compound  space group  case  theory  remark  result
gallium mononitride  -  biaxial ε∥ = +2.4%, (11-20) plane  Stillinger-Weber (force field)  -  strain energy per atom 15.70 meV per atom; mean biaxial stress (tension positive) 8.984 GPa
zinc monoxide  -  uniaxially strained by -1.2% along [0001]  Tersoff (force field)  -  strain energy per atom 0.782 meV per atom; axial stress under uniaxial loading (tensile positive) -1.763 GPa
tetrataenite (NiFe)  -  (001)-plane biaxial strain: +2.4%, cell clamped out of plane  MACE-MPA-0 (machine-learned potential)  -  strain energy per atom 15.06 meV per atom; mean biaxial stress (tension positive) 8.242 GPa
trigonal ScCu2GaO4  No. 164  uniaxially strained by +1.6% along [0001]  DFT (PBEsol)  -  strain energy per atom 3.297 meV per atom; axial stress under uniaxial loading (tensile positive) 5.721 GPa
NaYBi6  P4/mmm  -3% biaxial strain in the (001) plane  DFT (PBEsol)  doubtful  strain energy per atom 8.843 meV per atom
trigonal Cu2CdSnO4  No. 149  biaxial ε∥ = +3%, (10-10) plane  DFT (PBEsol)  doubtful  strain energy per atom 17.74 meV per atom
tetragonal Ba3TaTi2O9  No. 123  uniaxially strained by -3% along [110]  DFT (PBE)  -  strain energy per atom 10.36 meV per atom; axial stress under uniaxial loading (tensile positive) -8.140 GPa
monoclinic NiPdGeSi  No. 6  biaxial ε∥ = -2%, (100) plane  MACE-MPA-0 (machine-learned potential)  -  strain energy per atom 6.861 meV per atom; mean biaxial stress (tension positive) -3.946 GPa
W3MoS8  P-6m2  +1.2% shear strain between [0001] and [11-20]  GFN1-xTB (tight binding)  doubtful: it relaxed to a cell whose proportions differ from the given one's by over 8%  strain energy per atom 0.081 meV per atom; shearing stress 0.130 GPa
hexagonal-diamond germanium  No. 194  biaxial ε∥ = +1.2%, (10-10) plane  DFT (PBE)  -  strain energy per atom 3.124 meV per atom; mean biaxial stress (tension positive) 1.682 GPa
α-quartz SiO2  P3221  +1% biaxial strain in the (0001) plane  DFT (r2SCAN)  -  strain energy per atom 0.346 meV per atom; mean biaxial stress (tension positive) 0.883 GPa
Li2CdZnF6  R3  +0.8% uniaxial strain along [11-20]  SevenNet-0 (machine-learned potential)  -  strain energy per atom 0.169 meV per atom; axial stress under uniaxial loading (tensile positive) 0.567 GPa
GaAl  R-3m  -1% biaxial strain in the (0001) plane  PET-OMAD-S (machine-learned potential)  -  strain energy per atom 0.823 meV per atom; mean biaxial stress (tension positive) -0.796 GPa
Y3Ni6Si2  Im-3m  +1.2% uniaxial strain along [111]  DFT (PBE)  -  strain energy per atom 1.199 meV per atom
Y3In3AlGaN8  Cm  +2.4% uniaxial strain along [001]  PET-OMAD-S (machine-learned potential)  -  strain energy per atom 2.268 meV per atom; axial stress under uniaxial loading (tensile positive) 1.740 GPa
BaCuCoAs2  I-4m2  -3% biaxial strain in the (001) plane  MACE-MPA-0 (machine-learned potential)  -  strain energy per atom 7.466 meV per atom; mean biaxial stress (tension positive) -1.921 GPa